DFT results

gaseous FeH(CO), name: carbonylhydridoiron by ωB97M-V//ωB97X-D3(BJ) (remark: not checked against measurements; spin-contaminated) → vertical electron affinity 0.69 eV, adiabatic electron affinity 0.84 eV, anion vertical detachment energy 1.04 eV